First-principles data

amorphous mixed oxide of indium, gallium and zinc in the atomic proportions 1:2:1, O atom (of a hydroxyl; neighbours Ga at 1.89 Å (which has 5 O), Ga at 2.05 Å (5 O); H at 1.001 Å; 1.0 Å from the defect) at interstitial H (charge +1; as a hydroxyl; nearest metals Ga at 2.4 Å, Ga at 2.4 Å, Zn at 2.6 Å, Zn at 2.7 Å and In at 2.8 Å) by LAK ΔSCF on r2SCAN geometries (remark: a learned potential made the glass; without the cell's charged background, about 0.2 eV higher per unit of positive charge) -> ΔEB(O 1s) with respect to the pristine-film O average 1.35 eV